formula, case, functional, remark, result
the reaction (CH3)2NNH2* → N(CH3)2* + NH2* on Mo(110) precovered with 2.3 (Cp) per nm², 1.75 nm² cell, harmonic transition-state theory on r2SCAN+rVV10//rev-vdW-DF2, "the same calculation in rev-vdW-DF2 missed its lab check on clean surfaces' barriers; any barrier to entering the layer is left out; may be too fast, as any rise to the separated fragments isn't counted", "log10(s_r) at 300 °C, with s_r the reactive sticking coefficient without blocking by the layer 0.0"
reaction IrCl(CO)3* → Ir(CO)3* + Cl* on Si-terminated IrSi(011) (axes b < a < c) precovered with 7.6 Cl per nm², 1.57 nm² cell, harmonic transition-state theory on RPBE//rev-vdW-DF2, "the barrier may be far too high, as the path may not begin at the reactant's lowest pose; the layer rearranges into a higher form than its reference, and a lower one may exist; may be too fast, as any rise to the separated fragments isn't counted", "log10(s_r) at 300 °C, with s_r the reactive sticking coefficient without blocking by the layer -33.2"
the reaction N2H4* → 2 NH2* on Ru(0001) precovered with 11.8 F per nm², 1.02 nm² cell, harmonic transition-state theory on r2SCAN+rVV10//rev-vdW-DF2, the same calculation in rev-vdW-DF2 missed its lab check on clean surfaces' barriers; any barrier to entering the layer is left out, "log10(s_r) at 300 °C, with s_r the reactive sticking coefficient without blocking by the layer 0.0"
RhF6* → RhF5* + F* on Rh(111) precovered with 23.8 B/nm², 1.01 nm² cell, harmonic transition-state theory on optB88-vdW//rev-vdW-DF2, "the same calculation in rev-vdW-DF2 missed its lab check on clean surfaces' barriers; the layer has a lower arrangement that the search missed; the surface itself rearranges; counts from the reactant's rearranged layer; may be too fast, as any rise to the separated fragments isn't counted", "log10 γ at 300 °C, γ = reaction probability per gas-surface collision 0.0"
reaction Ir(MeCp)(chd)* → Ir(cyclo[C(CH2)CHCHCHCH])(chd)* + H* on Ir(211) precovered with 5.5 H per nm², "1.82 nm² cell, chd: 1,3-cyclohexadiene", harmonic transition-state theory on r2SCAN+rVV10//rev-vdW-DF2, "the same calculation in rev-vdW-DF2 missed its lab check on clean surfaces' barriers; may be too fast, as any rise to the separated fragments isn't counted", "log10(s_r) at 300 °C, with s_r the reactive sticking coefficient without blocking by the layer 0.0"
the reaction HCN* → CH* + N* on Si-terminated NbSi2(10-12) precovered with 2.0 N per nm², 1.53 nm² cell, harmonic transition-state theory on r2SCAN+rVV10//rev-vdW-DF2, the same calculation in rev-vdW-DF2 missed its lab check on clean surfaces' barriers; the surface itself rearranges; the search may have missed a lower arrangement of the layer; any barrier to entering the layer is left out, "log10(s_r) at 300 °C, with s_r the reactive sticking coefficient without blocking by the layer 0.0"
reaction AlH2(EtCp)* → AlH(EtCp)* + H* on Al-terminated NiAl(100), -, harmonic transition-state theory on RPBE//rev-vdW-DF2, -, "log10 γ at 300 °C, γ = reaction probability per gas-surface collision 0.0"
reaction Al(N(CH3)2)3* → Al(N(CH3)2)2* + N(CH3)2* on Al-terminated RuAl(100) precovered with 2.5 (Cp) per nm², 1.61 nm² cell, harmonic transition-state theory on r2SCAN+rVV10//rev-vdW-DF2, "the same calculation in rev-vdW-DF2 missed its lab check on clean surfaces' barriers; any barrier to entering the layer is left out; may be too fast, as any rise to the separated fragments isn't counted", "log10(s_r) at 300 °C, with s_r the reactive sticking coefficient without blocking by the layer -6.8"
decomposition of adsorbed Si3H8 to adsorbed SiH3SiHSiH3 and adsorbed H on silicon-terminated tetragonal WSi2(112) with 14.5 extra silicon atoms preadsorbed per square nanometer, 1.24 nm² cell, harmonic transition-state theory on rev-vdW-DF2, this method missed its lab check on clean surfaces' barriers; the surface itself rearranges; the layer rearranges into a lower form than its reference; the search may have missed a lower arrangement of the layer, "log10 γ at 300 °C, γ = reaction probability per gas-surface collision -0.6"
the reaction Ti(N(CH3)2)3(Cp)* → Ti(cyclo[CCHCHCHCH])(N(CH3)2)3* + H* on Si-terminated C54-TiSi2(111) precovered with 17.6 Ti per nm², 1.82 nm² cell, harmonic transition-state theory on r2SCAN+rVV10//rev-vdW-DF2, "the same calculation in rev-vdW-DF2 missed its lab check on clean surfaces' barriers; the program warned about an electronic state; may be too fast, as any rise to the separated fragments isn't counted", "log10 γ at 300 °C, γ = reaction probability per gas-surface collision 0.0"